[r2SCAN+rVV10] tetragonal ScGdSb [P4/nmm, No. 129]: local magnetic moment on Sc = 0.33 μ_B
[r2SCAN+U] rhombohedral MnRa2B6O12 [R-3, No. 148]: local magnetic moment on Mn = 4.33 μ_B